First-principles data

At the TASK on r2SCAN geometries level, InAlP2 (P-4m2) doped with carbon to 6.8×10²⁰ cm⁻³ (6.25% of the aluminum sites) (ordered-alloy crystal, periodically repeated neutral dopant, fixed undoped r2SCAN cell, mirror-only (m) site, no spin–orbit coupling) (remark: not checked against measurements; another form is close in energy, and other methods may prefer it) shows a calculated band center of the majority-spin C p states within the gap relative to E_VBM of 0.46 eV, a calculated E_min − E_VBM of the majority-spin C p in-gap band of 0.39 eV, a calculated upper edge of the majority-spin C p in-gap level relative to the VBM of 0.55 eV, an occupation of the majority-spin C-p level between the VBM and CBM of 100 % and an on-site C contribution to the majority-channel C p state in the forbidden gap of 32 %.